SnSi5 [Cmc2_1, no. 36], in the unit cell of GeSi5; MGGAC; calculated band gap 0.76 eV